{"formula": "tetragonal Ir3PtAl4", "sg": "P4/mmm", "case": "neutral interstitial hydrogen (H(i)), relative to the pure elements, supercell of 32 atoms", "xc": "vdW-DF2", "remark": "doubtful: it includes the strain energy of another functional's geometry", "ΔEf [eV]": 2.0}
{"formula": "hexagonal Mg14InBi", "sg": "P-6m2", "case": "neutral magnesium-site vacancy (V(Mg)) (next to 12 Mg), relative to the pure elements, supercell of 48 atoms", "xc": "r2SCAN meta-GGA", "remark": "doubtful", "ΔEf [eV]": 0.8}
{"formula": "In3Ga4PAs6", "sg": "P1", "case": "neutral Ga-on-As antisite (site 2 of 6), 28-atom cell, from the pure elements", "xc": "HSE06 hybrid DFT", "remark": "doubtful: it includes the strain energy of another functional's geometry", "ΔEf [eV]": 2.5}
{"formula": "ZrVMn4", "sg": "F-43m", "case": "neutral Mn vacancy, 24-atom cell, from the pure elements", "xc": "r²SCAN+rVV10", "remark": "doubtful", "ΔEf [eV]": 2.2}
{"formula": "tetragonal BaAl2Sn2", "sg": "P4/nmm", "case": "neutral barium-site vacancy (V(Ba)), relative to the pure elements, supercell of 30 atoms", "xc": "HSE06 hybrid DFT", "remark": "doubtful: it includes the strain energy of another functional's geometry", "ΔEf [eV]": 2.7}
{"formula": "Sn3Ge4Si5", "sg": "Pm", "case": "neutral Ge-on-Si antisite (site 3 of 5), 24-atom cell, from the pure elements", "xc": "HSE06 hybrid DFT", "remark": "doubtful: it includes the strain energy of another functional's geometry", "ΔEf [eV]": -0.1}
{"formula": "Pb4S3Se", "sg": "P-1", "case": "neutral Se vacancy, 32-atom cell, from the pure elements", "xc": "DFT (PBEsol)", "remark": "doubtful", "ΔEf [eV]": 2.0}
{"formula": "tetragonal La2ScPt3Si4", "sg": "P-4m2", "case": "neutral scandium antisite on the platinum site (Sc(Pt)) (5-fold site), relative to the pure elements, supercell of 30 atoms", "xc": "DFT (PBEsol)", "ΔEf [eV]": 2.9}
{"formula": "AuCu14Al", "sg": "Amm2", "case": "neutral Cu vacancy (site 2 of 7), 48-atom cell, from the pure elements", "xc": "r2SCAN meta-GGA", "ΔEf [eV]": 1.3}
{"formula": "cubic TiV3", "sg": "Fm-3m", "case": "neutral vanadium antisite on the titanium site, 32-atom host supercell, V-rich regime", "xc": "PET-OMAD-S (machine-learned potential)", "ΔEf [eV]": 0.0}
{"formula": "tetragonal Sr2Ir3AgSn4", "sg": "P-4m2", "case": "neutral tin-site vacancy (V(Sn)) (site 2 of 3), relative to the pure elements, supercell of 30 atoms", "xc": "PET-OMAD-S (machine-learned potential)", "ΔEf [eV]": 2.8}
{"formula": "SrAg4In8", "sg": "C2/m", "case": "neutral In-on-Ag antisite, 26-atom cell, from the pure elements", "xc": "SevenNet-l3i5 (machine-learned potential)", "ΔEf [eV]": 0.2}
{"formula": "Sc5Ir3", "sg": "P63/mcm", "case": "neutral H interstitial, 32-atom cell, Ir-rich", "xc": "SevenNet-l3i5 (machine-learned potential)", "ΔEf [eV]": -0.5}
{"formula": "Hf3InN", "sg": "Cmcm", "case": "neutral Hf vacancy (15-fold site), 30-atom cell, from the pure elements", "xc": "HSE06 hybrid DFT", "remark": "doubtful: it includes the strain energy of another functional's geometry", "ΔEf [eV]": 3.1}
{"formula": "rhombohedral CsRhSe2", "sg": "R3m", "case": "neutral interstitial copper (Cu(i)), relative to the pure elements, supercell of 28 atoms", "xc": "DFT (PBEsol)", "ΔEf [eV]": 1.8}
{"formula": "monoclinic Sn2Ge2Si3", "sg": "Cm", "case": "neutral tin-site vacancy (V(Sn)) (next to 3 Si and 1 Sn), relative to the pure elements, supercell of 42 atoms", "xc": "r²SCAN+rVV10", "remark": "doubtful: it includes the strain energy of another functional's geometry", "ΔEf [eV]": 1.2}